Simulation summary

Q: What does HSE06 give for In1 Mo1 O4 (Cmmm, no. 65) (remark: doubtful)?
A: The mean electron mass is 1.26 m_e.

Q: What does WC give for Al4 As1 P3 (P3m1, no. 156)?
A: The mean electron mass is 0.33 m_e.

Q: What does vdW-DF-cx give for Cd2 Mg1 Te4 Zn1 (Pmm2, no. 25)?
A: The mean electron mass is 0.10 m_e.

Task: estimate the r²SCAN result for Ag1 I1 O2 Sr2 (R-3m, no. 166).
Answer: mean electron mass 0.60 m_e

Q: What does r²SCAN give for As1 Be1 Li1 (P63mc, no. 186)?
A: The mean electron mass is 0.40 m_e.

Task: estimate the r²SCAN result for Br3 Ga1 Na1 (C2/m, no. 12).
Answer: mean electron mass 1.20 m_e

Task: estimate the r²SCAN result for Ac1 Li1 Pb2 Se4 (I4/mmm, no. 139).
Answer: mean electron mass 0.16 m_e

Q: What does MS2 give for Li1 Pb1 Rh1 Zr1 (F-43m, no. 216)?
A: The mean electron mass is 2.42 m_e.